formula; system; functional; remark; harmonic wavenumber of the O–H stretching mode [1/cm]; bond length d(O-H) [angstrom]; q_Bader(H) [e]
H_i in a-In-Ga-Zn-O (In:Ga:Zn = 3:1:1); charge +1, hydroxyl O bonded to In at 2.27, 2.28 and 2.62 Å, next O at 2.93 Å from H; r2SCAN; "a learned potential made the glass; this method's wavenumbers just missed their lab check"; 3678; 0.972; 0.58
H_i in a-In-Ga-Zn-O (In:Ga:Zn = 4:1:1); q = +1, hydroxyl site: O coordinated by Ga (2.00 Å), In (2.18 Å), In (2.51 Å), next O 1.77 Å away from H; r2SCAN; "a learned potential made the glass; this method's wavenumbers just missed their lab check"; 3173; 0.993; 0.61
interstitial H in amorphous In-Ga-Zn oxide (In:Ga:Zn = 1:4:1); charge +1, as a hydroxyl whose O is bonded to Ga at 1.95 Å, In at 2.10 Å, with the next O 1.63 Å from H; r2SCAN; "a learned potential made the glass; this method's wavenumbers just missed their lab check"; 3253; 0.986; 0.62
interstitial H in amorphous InGaZnO4 of low density (5.53 g/cm³); charge +1, as a hydroxyl whose O is bonded to In at 2.09 Å, In at 2.14 Å, In at 2.52 Å, with the next O 1.62 Å from H; r2SCAN; "a learned potential made the glass; this method's wavenumbers just missed their lab check"; 3088; 0.996; 0.63
H_i in a-In-Ga-Zn-O (In:Ga:Zn = 5:1:6); q = -1, hydroxyl site: O coordinated by Zn (1.99 Å), In (2.28 Å), In (2.38 Å), next O 2.18 Å away from H; r2SCAN; "a learned potential made the glass; this method's wavenumbers just missed their lab check"; 3588; 0.975; 0.58
H_i defect in amorphous Ga-Zn oxide, cation ratio Ga:Zn = 1:2; -1 charge, hydroxyl H on an O linked to Zn at 1.98, 2.05 Å and Ga at 2.26 Å, next O at 1.43 Å from H; r2SCAN; "a learned potential made the glass; this method's wavenumbers just missed their lab check"; 2424; 1.033; 0.63
H_i in a-In-Ga-Zn-O (In:Ga:Zn = 2:1:2); q = +1, hydroxyl site: O coordinated by Zn (2.03 Å), In (2.15 Å), In (2.29 Å), next O 1.61 Å away from H; r2SCAN; "a learned potential made the glass; this method's wavenumbers just missed their lab check"; 2833; 1.011; 0.63
H_i defect in amorphous In-Ga oxide, cation ratio In:Ga = 1:5; q = +1, hydroxyl site: O coordinated by Ga (2.07 Å), In (2.24 Å), In (2.26 Å), next O 2.04 Å away from H; r2SCAN; "a learned potential made the glass; this method's wavenumbers just missed their lab check"; 3534; 0.978; 0.61